Crystal & Space group & System & Theory & Remark & Result \\
\hline
wurtzite AlN & P6₃mc & substitutional osmium on the aluminum site, charge +2, spin 1/2, about Cs symmetry, nucleus: Al with 4 N at 1.85 to 1.97 Å, 3.15 Å from the atom with the most spin, mean of 2 alike & r²SCAN on HSE06 geometries & - & ²⁷Al quadrupolar coupling constant 9.18 MHz; Voronoi spin population of the atom 0.009 electrons \\
corundum (Al₂O₃) & - & substitutional chlorine on the oxygen site next to substitutional lanthanum on the aluminum site, charge 0, spin 1/2, about C1 symmetry, nucleus: Al with 6 O at 1.80 to 2.03 Å, 4.9 Å from the atom with the most spin & DD-PBE0 on HSE06 geometries & this charge is never the stable one & ²⁷Al quadrupolar coupling constant -6.26 MHz; Voronoi spin population of the atom 0.008 electrons \\
antiferrodistortive TiSrO₃ & - & substitutional aluminum on the titanium site next to a hydrogen interstitial defect, charge +1, spin 1/2, about C1 symmetry, nucleus: Al with 6 O at 1.85 to 2.06 Å and 1 H at 2.06 Å, part of the defect, 1.89 Å from the atom with the most spin & r²SCAN on HSE06 geometries & some of the distortion may be the host's own & ²⁷Al quadrupolar coupling constant 4.65 MHz; Voronoi spin population of the atom -0.010 electrons \\
cassiterite (SnO₂) & - & substitutional aluminum on the tin site next to substitutional aluminum on the tin site, charge -1, spin 1/2, about Cs symmetry, nucleus: Al with 6 O at 1.89 to 2.11 Å, part of the defect, 2.11 Å from the atom with the most spin & PBEsol on HSE06 geometries & - & ²⁷Al quadrupolar coupling constant -3.29 MHz; Voronoi spin population of the atom -0.006 electrons \\
β-Ga2O3 & C2/m & Al on Ga's site next to Ti on Ga's site, charge 0, spin 1/2, on the Ga site with 6 O at a mean 2.00 Å and the Ga site with 6 O at a mean 2.00 Å, about C1 symmetry, nucleus: Al with 6 O at 1.87 to 2.00 Å, part of the defect, 3.04 Å from the atom with the most spin & DD-PBE0 on HSE06 geometries & - & ²⁷Al quadrupolar coupling constant -1.91 MHz; Voronoi spin population of the atom 0.004 electrons \\
α-quartz GeO₂ & P3₁21 & substitutional aluminum on the germanium site next to substitutional fluorine on the oxygen site, charge -1, spin 1/2, about C1 symmetry, nucleus: Al with 3 O at 1.72 to 1.74 Å and 1 F at 1.73 Å, part of the defect, 3.28 Å from the atom with the most spin & DFT-HSE06 & this charge is never the stable one & ²⁷Al quadrupolar coupling constant 6.35 MHz; EFG asymmetry parameter η 0.44; Voronoi spin population of the atom 0.003 electrons; p-orbital spin population in the atom's PAW sphere -0.001 electrons; Nd↑ − Nd↓ in the atom's PAW sphere -0.001 electrons \\